formula & symmetry & system & functional & computed Eg [eV] \\
\hline
tetragonal Ru₃RhAl₄ (100) & I4/mmm & thickness t = 8.4 Å & r2SCAN+D3(BJ) & 0.00 \\
monoclinic RuAsSe (010) & P2₁/c & thickness t = 9.1 Å & HSE06 hybrid DFT & 0.23 \\